[r²SCAN] Ag₂SrGeO₄ (space group I222, #23): electron effective mass along a = 0.27 m_e, conduction-band effective mass along b = 0.36 m_e, electron effective mass along the c axis = 0.41 m_e
[r²SCAN] Ga₄FeY (space group P2₁/m, #11): magnetization M = 0.00 μ_B/atom